crystal, space group, case, expt., functional, remark, result
MgZnO2, Cm, "(010) surface, 6.5 Å film", -, r²SCAN, -, ionization energy 5.83 eV
NaLiClBr, "R3m, #160", "neutral vacancy on the Li sublattice, 28-atom cell, chemical potentials of the pure elements", -, SCAN, doubtful: it includes the strain energy of another functional's geometry, energy of formation 4.61 eV
TiMoC, "P3m1, #156", -, -, GGA-PBEsol, doubtful: it includes the strain energy of another functional's geometry, formation energy per atom -0.50 eV/atom
EuO, "Fm-3m, #225", "(110) facet, 3.5 Å slab", -, r²SCAN, doubtful, density of states within about 0.2 eV of the Fermi energy 0.792 states/eV per atom; electron spin polarization in an energy window around EF 99.26 %
WTeS, "C2/m, #12", "2D sheet, 2L", -, PBE+D3(BJ), -, average electron effective mass 0.55 mₑ
TaVC2, "P4/mmm, #123", "(110) facet, 6.5 Å slab", -, GGA-PBEsol, -, average nearest-neighbor distance 2.081 Å; height difference between the highest and lowest nuclei in the film 4.461 Å; shortest nearest-neighbor distance 1.965 Å
AlSnN2Br, I-4m2, -, -, r²SCAN, -, average electron effective mass 0.13 mₑ
VS2, "P-3m1, #164", -, -, GGA-PBE, -, density of states within about 0.2 eV of the Fermi energy 0.682 states/eV per atom; average band velocity magnitude at EF 3.419 10⁵ m/s
MgTaN2, -, "(110) film, about 9 Å thick ({100} on the underlying cubic axes), with Ca for the outermost Mg", -, GGA-PBEsol, -, average nearest-neighbor distance 2.115 Å; thickness d from the bottommost to the topmost atom 8.176 Å; first-neighbor distance from a substitutional site to the film's host atoms 2.266 Å
MgZr2O5, "Cmcm, #63", -, -, SevenNet-l3i5 (machine-learned potential), -, formation energy per atom -3.16 eV/atom
CsRbPdCl6, "F-43m, #216", -, -, PET-OMAD-S+D3(BJ) (machine-learned potential), -, atomic volume 25.6 Å^3/atom
MgTiO3, C2/m, -, MgTiO3 (R-3): band gap = 3.7 eV (298 K), HSE03, -, computed maximum bandgap in the neighbourhood of the Fermi energy 4.163 eV; computed energy of the lowest unoccupied state relative to the highest occupied state 4.163 eV